Calculated properties

In2GaAl3P6 (indium gallium aluminum phosphide) (Cm) (+2% uniaxial strain along [010]) was studied in PBEsol, where its energy relative to the unstrained structure equals 2.883 meV atom⁻¹ and its uniaxial normal stress (compression negative) equals 2.117 GPa.

hexagonal WC (P-6m2) was studied in LDA, where its DOS near EF (about ±0.2 eV) equals 0.147 states/eV per atom, its free-carrier plasma energy averaged over all directions equals 3.357 eV, its Drude plasma frequency for light polarized in the basal plane equals 3.402 eV, its free-carrier plasma energy in the c direction equals 3.266 eV, its directionally averaged resistivity–mean free path product equals 24.28 10⁻¹⁶ Ω m² and its basal-plane ρλ equals 22.99 10⁻¹⁶ Ω m².

Ga2BP3 (Imm2) (at 10 GPa) was studied in PET-MAD-S 1.6 (machine-learned potential), where its average volume per atom equals 15.6 A^3/atom.

WCrO6 (P4mm) was studied in HSE06 (remark: doubtful: the gap is so narrow that the bands may be crossed or inverted), where its calculated energy gap equals 0.07 eV.